Calculated properties

formula, symmetry, functional, result
barium manganese nitride (BaMnN₂), #64, DFT-r2SCAN, electric field gradient Vzz at Ba -12.7 ×10²¹ V/m²; EFG asymmetry (Ba) 0.97; abs(CQ) for Ba 72.7 MHz; highest-frequency Ba NQR line 41.6 MHz; electric field gradient Vzz at Mn 1.08 ×10²¹ V/m²; EFG asymmetry (Mn) 0.66
thallium nickel indium fluoride (TlNiInF₆), #149, r2SCAN+U, electric field gradient Vzz at In 4.40 ×10²¹ V/m²; EFG asymmetry (In) 0.00; abs(CQ) for In 82.2 MHz; highest-frequency In NQR line 13.7 MHz; electric field gradient Vzz at F -7.08 ×10²¹ V/m²; EFG asymmetry (F) 0.75
intermetallic ZrCuAl, #44, DFT-r2SCAN, electric field gradient Vzz at Cu 2.91 ×10²¹ V/m²; EFG asymmetry (Cu) 0.01; abs(CQ) for Cu 15.5 MHz; highest-frequency Cu NQR line 7.73 MHz; electric field gradient Vzz at Al 2.46 ×10²¹ V/m²; EFG asymmetry (Al) 0.05
scandium palladium telluride (ScPd₅Te), #123, DFT-r2SCAN, electric field gradient Vzz at Sc 0.25 ×10²¹ V/m²; EFG asymmetry (Sc) 0.00; abs(CQ) for Sc 1.31 MHz; highest-frequency Sc NQR line 0.282 MHz; electric field gradient Vzz at Te 10.4 ×10²¹ V/m²; EFG asymmetry (Te) 0.00
Ta5W5Mo2, C2/m, DFT-r2SCAN, electric field gradient Vzz at Mo 0.82 ×10²¹ V/m²; EFG asymmetry (Mo) 0.62; abs(CQ) for Mo 0.434 MHz; highest-frequency Mo NQR line 0.122 MHz
ordered LiHf₀.₅Zr₀.₅ON, #123, DFT-r2SCAN, electric field gradient Vzz at Li -0.115 ×10²¹ V/m²; EFG asymmetry (Li) 0.00; abs(CQ) for Li 0.111 MHz; highest-frequency Li NQR line 0.056 MHz; electric field gradient Vzz at Hf -8.62 ×10²¹ V/m²; EFG asymmetry (Hf) 0.00
TlCm₅Se₈, #82, r2SCAN+rVV10, electric field gradient Vzz at Tl 8.62 ×10²¹ V/m²; EFG asymmetry (Tl) 0.00
InTi₄C₂Te, #187, DFT-r2SCAN, electric field gradient Vzz at Te 1.90 ×10²¹ V/m²; EFG asymmetry (Te) 0.00